[SCAN+rVV10] Sn4Hg2Se3Te3 (#6) (remark: doubtful: it includes the strain energy of another functional's geometry): formation energy = -0.2 eV per atom
[AM05] Sc2PdAg (Fm-3m): formation energy = -0.6 eV per atom